Computed values

Ag2CaGeSe4 [I-42m]; r2SCAN; bulk modulus B0: 44 GPa
Nb2MgO4 [Pm]; r2SCAN; net magnetic moment μ: 0.0 Bohr magnetons per atom
GaSiHS [Pnma]; r2SCAN; modulus of rigidity (G): 25 GPa; E: 58 GPa
InScO2 [R-3m]; r2SCAN; modulus of rigidity (G): 70 GPa; E: 178 GPa